Calculated properties

optPBE-vdW predicts that the (110) surface of ZnInScSe3 in Cmcm, no. 63 (3.7 Å thick) has a conduction band minimum below the vacuum level of 4.0 eV.